DFT results

According to LDA, a neutral Sb vacancy (site 2 of 5) in Ga6PSb5 (space group Pm) (24-atom supercell) has a DOS within ~0.4 eV of E_F of 0.141 states/eV per atom.
At the r2SCAN+SOC level, a neutral He interstitial defect in ZrTaMo14 (space group Cmmm) (32-atom supercell) shows a DOS within ~0.4 eV of E_F of 0.533 states/eV per atom.
According to r2SCAN+rVV10, Cu-site Mn in Hf3Cu2Al7 (space group C2/m) (1 in every 6 substituted) has a DOS within ~0.4 eV of E_F of 0.318 states/eV per atom.
At the GGA-PBEsol level, a neutral Sb antisite on the Te site (site 1 of 2) in La8SnSb3Te4 (space group R-3m) (32-atom supercell) shows a DOS within ~0.4 eV of E_F of 0.387 states/eV per atom.
At the HSE level, Rh-site Ru in HfRh2Ga (space group I4/mmm) (1 in every 16 substituted) shows a DOS within ~0.4 eV of E_F of 0.194 states/eV per atom.
According to GGA-PBEsol, a neutral Pd vacancy in PdPtGe (space group P31m) (27-atom supercell) has a DOS within ~0.4 eV of E_F of 0.241 states/eV per atom.
According to r2SCAN+SOC, W-site Ti (site 1 of 2) in W4MoC5 (space group P-6m2) (1 in every 16 substituted) has a DOS within ~0.4 eV of E_F of 0.233 states/eV per atom.
At the GGA-PBEsol level, Nb substituting for V (site 3 of 3) in V5S8 (space group C2/m) (1 in 10) shows a DOS within ~0.4 eV of E_F of 0.628 states/eV per atom, an electron spin polarization in an energy window around E_F of 19.31 %, a net spin magnetic moment per cell of 2.743 μB and a largest local magnetic moment (spin contribution) of 1.411 μB.
At the HSE level, ZrCo2Zn (space group P4/mmm) shows a DOS within ~0.4 eV of E_F of 0.200 states/eV per atom.
At the GGA-PBEsol level, HfW2TiSi4 (space group Pm) shows a DOS within ~0.4 eV of E_F of 0.450 states/eV per atom.
According to rVV10, TaMo3Se6Te2 (space group P3m1) has a DOS within ~0.4 eV of E_F of 0.282 states/eV per atom, an electron spin polarization in an energy window around E_F of -1.10 % and a largest local magnetic moment (spin contribution) of 0.151 μB.
According to r²SCAN, Hf3Rh4In (space group C2/m) has a DOS within ~0.4 eV of E_F of 0.635 states/eV per atom.